First-principles data

Q: What does r2SCAN meta-GGA give for an In atom (bonded to 5 O; 3.70 Å from the defect) at an O vacancy holding one H (charge +1; as H on metal; the missing O was bonded to 1 In and 2 Ga; nearest metals Ga at 1.7 Å, In at 2.1 Å, Ga at 2.3 Å, Ga at 3.2 Å and Ga at 3.4 Å) in amorphous indium gallium oxide with an atomic In:Ga ratio of 1:5 (remark: not checked against measurements; a learned potential made the glass; without the cell's charged background, about 0.2 eV higher per unit of positive charge; with the core hole its sign may differ)?
A: The In 1s XPS binding energy shift (initial-state approximation) referenced to the mean of all In sites in the defect-free film is 0.62 eV and the ΔE$_{B}$(In 1s, initial state) with respect to the same site in the defect-free cell is 0.06 eV.

Q: What does r2SCAN meta-GGA give for an In atom (bonded to 5 O and 1 H; to 6 O without the defect; 2.02 Å from the defect) at an O vacancy holding one H (charge +1; as H on metal; the missing O was bonded to 2 In and 2 Ga; nearest metals Ga at 2.0 Å, In at 2.0 Å, In at 2.2 Å, Ga at 2.5 Å and Ga at 3.7 Å) in amorphous In-Ga oxide (In:Ga = 2:1) (remark: not checked against measurements; a learned potential made the glass; without the cell's charged background, about 0.2 eV higher per unit of positive charge; with the core hole its sign may differ)?
A: The In 1s XPS binding energy shift (initial-state approximation) referenced to the mean of all In sites in the defect-free film is -0.05 eV and the ΔE$_{B}$(In 1s, initial state) with respect to the same site in the defect-free cell is 0.40 eV.

Task: estimate the r2SCAN meta-GGA result for an In atom (with a share of the trapped electrons; neighbours O at 2.08, 2.19 and 2.26 Å; nearest metal Zn at 2.62 Å; 3.16 Å from the defect) at interstitial H (charge -1; as a hydroxyl; nearest metals Zn at 2.4 Å, Zn at 2.5 Å, Zn at 2.5 Å, Zn at 2.5 Å and In at 3.1 Å) in amorphous indium zinc oxide with an atomic In:Zn ratio of 1:2 (remark: not checked against measurements; a learned potential made the glass; it may ionize in a larger cell; metals trap two of the electrons, and in HSE06 such forms are almost never as stable as charge +1; includes a lasting rearrangement of the glass; without the cell's charged background, about 0.2 eV higher per unit of positive charge; with the core hole its sign may differ).
Answer: In 1s XPS binding energy shift (initial-state approximation) referenced to the mean of all In sites in the defect-free film 0.07 eV and ΔE$_{B}$(In 1s, initial state) with respect to the same site in the defect-free cell 0.02 eV

Q: What does r2SCAN meta-GGA give for an In atom (bonded to 5 O; 3.33 Å from the defect) at an O vacancy (charge +2; the missing O was bonded to 3 Ga; nearest metals Ga at 1.9 Å, Ga at 2.1 Å, Ga at 2.4 Å, Ga at 3.1 Å and In at 3.3 Å) in amorphous indium gallium oxide with an atomic In:Ga ratio of 1:2 (remark: not checked against measurements; a learned potential made the glass; without the cell's charged background, about 0.2 eV higher per unit of positive charge; with the core hole its sign may differ)?
A: The In 1s XPS binding energy shift (initial-state approximation) referenced to the mean of all In sites in the defect-free film is 0.29 eV and the ΔE$_{B}$(In 1s, initial state) with respect to the same site in the defect-free cell is 0.20 eV.

Q: What does r2SCAN meta-GGA give for an In atom (bonded to 5 O; 3.31 Å from the defect) at an O vacancy holding one H (charge +1; as H on metal; the missing O was bonded to 2 In, 1 Ga and 1 Zn; nearest metals Ga at 1.8 Å, Zn at 2.3 Å, In at 2.6 Å, In at 2.9 Å and In at 3.1 Å) in amorphous In-Ga-Zn oxide (In:Ga:Zn = 3:1:1) (remark: not checked against measurements; a learned potential made the glass; without the cell's charged background, about 0.2 eV higher per unit of positive charge; with the core hole its sign may differ)?
A: The In 1s XPS binding energy shift (initial-state approximation) referenced to the mean of all In sites in the defect-free film is 0.12 eV and the ΔE$_{B}$(In 1s, initial state) with respect to the same site in the defect-free cell is 0.18 eV.

Q: What does r2SCAN meta-GGA give for an In atom (bonded to 6 O; to 5 O without the defect; 2.70 Å from the defect) at interstitial H (charge -1; as a hydroxyl; nearest metals Ga at 2.6 Å, In at 2.7 Å, In at 2.7 Å, Zn at 2.8 Å and Zn at 2.8 Å) in non-crystalline In–Ga–Zn oxide with [In]:[Ga]:[Zn] = 3:1:2 (remark: not checked against measurements; a learned potential made the glass; metals trap two of the electrons, and in HSE06 such forms are almost never as stable as charge +1; includes a lasting rearrangement of the glass; without the cell's charged background, about 0.2 eV higher per unit of positive charge; with the core hole its sign may differ)?
A: The In 1s XPS binding energy shift (initial-state approximation) referenced to the mean of all In sites in the defect-free film is -0.24 eV and the ΔE$_{B}$(In 1s, initial state) with respect to the same site in the defect-free cell is -0.39 eV.

Task: estimate the r2SCAN meta-GGA result for an In atom (bonded to 5 O and 1 H; to 6 O without the defect; 2.19 Å from the defect) at an O vacancy holding one H (charge +1; as H on metal; the missing O was bonded to 4 In; nearest metals In at 2.0 Å, In at 2.0 Å, In at 2.3 Å, In at 3.6 Å and In at 3.6 Å) in non-crystalline In–Ga–Zn oxide with [In]:[Ga]:[Zn] = 5:1:3 (remark: not checked against measurements; a learned potential made the glass; without the cell's charged background, about 0.2 eV higher per unit of positive charge; with the core hole its sign may differ).
Answer: In 1s XPS binding energy shift (initial-state approximation) referenced to the mean of all In sites in the defect-free film 0.16 eV and ΔE$_{B}$(In 1s, initial state) with respect to the same site in the defect-free cell 0.40 eV

Task: estimate the r2SCAN meta-GGA result for an In atom (bonded to 6 O; 3.87 Å from the defect) at interstitial H (charge -1; as H on metal; nearest metals Zn at 1.8 Å, In at 2.0 Å, In at 3.3 Å, In at 3.3 Å and In at 3.4 Å) in amorphous indium zinc oxide with an atomic In:Zn ratio of 5:1 (remark: not checked against measurements; a learned potential made the glass; usually not the lowest form at this charge; without the cell's charged background, about 0.2 eV higher per unit of positive charge; with the core hole its sign may differ).
Answer: In 1s XPS binding energy shift (initial-state approximation) referenced to the mean of all In sites in the defect-free film 0.39 eV and ΔE$_{B}$(In 1s, initial state) with respect to the same site in the defect-free cell 0.01 eV